First-principles data

Compound	System	Functional	Remark	Reactive adsorption energy from the gas (negative if exothermic) [eV]
CF<sub>3</sub> adsorbed on α-cristobalite SiO<sub>2</sub>(101) with 2.4 –OSi(CH3)3 and 2.4 –OH per nm²	coverage 0.61 per nm², reacted: split into C2H3F2 (with CH3 from the surface, unbound) and F (on Si), 1 C-F bond opened	RPBE-D3//r2SCAN+rVV10	not checked against measurements; one of several forms of this termination; other products may be lower	-2.07
C2H4 adsorbed on Si(111), with one H on each top Si atom	coverage 0.87 per nm², reacted: C2H5 (with H from the surface, on Si)	RPBE-D3//r2SCAN+rVV10	not checked against measurements; other products may be lower	-1.44